Calculated properties

gas-phase dissociative electron attachment e⁻ + AlMe(iBu) → Al(iBu) + CH3⁻ by ωB97M-V//ωB97X-D3(BJ) (remark: not checked against measurements) => thermochemical threshold at 0 K 1.79 eV
hexagonal La<sub>2</sub>Al<sub>2</sub>I [P6<sub>3</sub>/mmc], after r2SCAN structural relaxation by r2SCAN + Boltzmann transport with a constant mean free path (remark: this method missed its lab check; without dispersion, so weakly bound layers or chains may lie too far apart; the mean Hall coefficient's sign depends on the scattering that is assumed; so anisotropic that a polycrystal's value can lie far from the mean) => weak-field ordinary Hall coefficient at 295 K with the magnetic field along the a axis 1.77 ×10⁻¹⁰ m³/C, initial slope dρ_H/dB of the ordinary Hall resistivity at 295 K for B ∥ c (negative if electron-like) -3.35 ×10⁻¹⁰ m³/C, orientation-averaged normal Hall coefficient at 295 K (low field, negative for n-type conduction) 0.061 ×10⁻¹⁰ m³/C
a-SiCN:H with 39 at.% H (modeled as Si<sub>36</sub>N<sub>22</sub>C<sub>28</sub>H<sub>54</sub>), reaction Si-CH3 + HF → Si-F + CH4 of one molecule with one Si-CH3 bond, one typical scissile bond (1.87 Å), attack at Si bearing 1 H and 3 C, leaving-group C attached to 3 H and 1 Si at 105°, 113° and 114° to the scissile bond by transition-state theory on r2SCAN+rVV10 (remark: not checked against measurements; the glass is a bond-switching model; no tunnelling or back reaction) => log₁₀(k<sub>0</sub>/s⁻¹) at 25 °C, with the zero-point term absorbed into the prefactor k<sub>0</sub> 13.9, log10(k/s⁻¹) at 400 °C, with the molecule already next to the bond -1.8, log10 of the rate in s⁻¹, normalized per bond, at the equilibrium gas loading for 1 bar and 400 °C -4.6, log₁₀(k<sub>0</sub>/s⁻¹) at 400 °C, with the zero-point term absorbed into the prefactor k<sub>0</sub> 13.2, log10(k/s⁻¹) at 900 °C, with the molecule already next to the bond 4.4, log10 of the rate in s⁻¹, normalized per bond, at the equilibrium gas loading for 1 bar and 900 °C -0.1
clean W(110), inhibitor layer of benzenethiol (bound by PhSH → C6H5* + S* + ½ H2), in-plane cell area 1.48 nm² by rev-vdW-DF2//r2SCAN+rVV10 (remark: r2SCAN+rVV10 missed its lab check on layers' densities and losses; the first product reacted further; this form may be reached only by further steps) => incremental reaction energy per molecule from 0 to 0.7 molecules per nm² -5.36 eV, incremental reaction energy per molecule from 0.7 to 1.3 molecules per nm² -5.47 eV, incremental reaction energy per molecule from 1.3 to 2 molecules per nm² -4.55 eV, incremental reaction energy per molecule from 2 to 2.7 molecules per nm² -2.56 eV
the gas-phase reaction SnH3(NHtBu) → SnH3(NH2) + Me2C=CH2 by r2SCAN-D4//PBE0-D3(BJ) (remark: not checked against measurements) => single-step enthalpy barrier at 298 K 251.5 kJ mol⁻¹
a-InZnO (In:Zn = 1:3), In atom (neighbours O at 2.11, 2.15, 2.16, 2.16 and 2.26 Å; nearest metal Zn at 3.06 Å; 4.22 Å from the defect) at interstitial H (charge 0; as H on metal; nearest metals Zn at 1.8 Å, Zn at 1.8 Å, Zn at 2.4 Å, Zn at 3.0 Å and Zn at 3.1 Å) by LAK on r2SCAN geometries (remark: a learned potential made the glass; the structure isn't a minimum in HSE06; this form is never the stable one in HSE06) => local s spin magnetization inside the PAW sphere -0.002 electrons, p component of the local spin magnetization in the PAW sphere 0.000 electrons, spin-up minus spin-down d occupation in the atom's PAW sphere 0.001 electrons
substitutional Ag on Al sites at the θ-CuAl<sub>2</sub> (101)[010] symmetric tilt boundary, solute coverage of 1.08 nm⁻² by r2SCAN meta-GGA (remark: a lower structure of the clean boundary exists) => shortest Ag–Cu interatomic distance 2.61 angstrom, shortest Ag–Al interatomic distance 2.82 angstrom, increase in normal expansion over the pure, solute-free grain boundary 0.02 angstrom
aqueous-phase reaction of H<sub>3</sub>PO<sub>4</sub> with SiH<sub>2</sub>(SiH<sub>3</sub>)-SiH<sub>3</sub> (Si cluster model) that breaks the Si-Si bond, adduct-free direct pathway, 1 M etchant, 3 added explicit waters by LC-ωPBE-D3(BJ)/SMD//B3LYP-D4 (remark: this method missed its lab check; the change with temperature is unreliable) => log10(k<sub>Eyring</sub>/s⁻¹) per bond at 80 °C with 1 mol/L etchant -9.8, log10(k<sub>Eyring</sub>/s⁻¹) per bond at 160 °C with 1 mol/L etchant -7.4
β-Si<sub>3</sub>N<sub>4</sub>(10-10) after exchange of 0.8 N/nm² for Cl at a Cl:N ratio of 3:1, starting from the bare surface, 1.32 nm² slab cell by r2SCAN+rVV10 (remark: a rebuilt layer, which a real surface needn't reach; from a provisional projection) => ⟨ICOHP⟩ of Cl–Si bonds, added Cl bound to 1 Si -7.89 eV, ICOBI-derived mean bond order of Cl–Si bonds formed by added Cl having 1 Si in the first coordination shell 0.90
In-Ga-Zn oxide (amorphous, 2:1:3 metal atomic ratio), In atom (bonded to 6 O; 2.56 Å from the defect) at interstitial H (charge +1; as a hydroxyl; nearest metals In at 2.3 Å, Zn at 2.5 Å, In at 2.6 Å, Zn at 3.0 Å and In at 3.1 Å) by HSE06 on r2SCAN geometries (remark: such values missed their lab check, which had only other elements; a learned potential made the glass) => ¹¹⁵In NMR quadrupolar coupling parameter C_Q -84 MHz
Ba<sub>3</sub>Sn<sub>2</sub>O<sub>7</sub> member of the Ruddlesden-Popper homologous series, I4/mmm symmetry, relaxed to zero stress, a ≤ b along the ideal RP parent axes by PBEsol on r2SCAN+rVV10 geometries (remark: not checked against measurements) => ⟨Z*<sub>aa</sub>⟩ of Ba 2.66 e, mean Ba BEC along b 2.66 e, mean cc component of the Born effective charge tensor of Ba 2.89 e, ⟨Z*<sub>aa</sub>⟩ of Sn 4.44 e, mean Sn BEC along b 4.44 e, mean cc component of the Born effective charge tensor of Sn 3.92 e
gas-phase reaction Zn(NEtMe)2 + NH3 → Zn(NH2)(NEtMe) + HNEtMe by ωB97M-V//PBE0-D3(BJ) (remark: not checked against measurements; the barrier from the reactants' complex may be much higher) => ΔH‡ (298 K), one step, relative to separated reactants 3.7 kJ mol⁻¹, one-step Gibbs activation energy at 298 K and 1 bar with respect to the free reactants 51 kJ mol⁻¹, one-step Gibbs activation energy at 500 K and 1 bar with respect to the free reactants 83 kJ mol⁻¹, one-step Gibbs activation energy at 700 K and 1 bar with respect to the free reactants 115 kJ mol⁻¹